Crystal & Space group & System & Functional & Remark & Result \\
\hline
PbSnMgTe3 & Imm2 & +1% biaxial strain in the (100) plane & r2SCAN & - & elastic strain energy 1.571 meV/atom; mean biaxial stress (tension positive) 0.805 GPa \\
hexagonal LaFCl$_2$ & P6$_3$/mmc, No. 194 & +0.8% isotropic strain within the (0001) plane & HSE06+D3 & - & a-axis lattice constant 4.191 Å; c 13.04 Å; D$_{calc}$ 3.831 g cm⁻³; average nearest-neighbor distance 2.705 Å; minimum first-shell distance around Cl 2.991 Å; longest Cl bond length in the first coordination shell 2.991 Å \\
C10H12P2O4 & P-1 & - & r2SCAN+D3(BJ) & - & directionally averaged hole effective mass (harmonic mean) 2.099 m_e \\
CuTe & P42/mnm & - & LDA & - & electronic density of states near the Fermi level (within about 0.2 eV) 0.894 states/eV per atom \\
In4Al3As4Sb3 & R3m & - & PBEsol & - & ΔH$_f$ -0.17 eV per atom \\
tetragonal PtFeHf$_2$Sb$_2$ & I-42d, No. 122 & (001) plane strained biaxially by +2.4%, remaining dimensions unchanged & PBEsol & doubtful & directionally averaged hole effective mass (harmonic mean) 0.402 m_e \\
rhombohedral Sn$_3$TiS$_7$Se & R3m, No. 160 & uniaxially strained by +2% along [0001] & LAK & - & electron effective mass 0.62 m_e \\
tetragonal GaTlLi$_2$Se$_4$ & I-42m, No. 121 & strained +1.5% in shear between [001] and [110] & r2SCAN & - & electron effective mass 0.16 m_e \\